Calculated properties

formula; symmetry; case; functional; surface energy γ [J/m²]
rock-salt YSb (001) surface; -; 18.4 Å film; PET-OMat-S (machine-learned potential); 0.5
HfVO4 (100) surface; No. 65; 13.1 Å film; PET-OMat-S (machine-learned potential); 0.7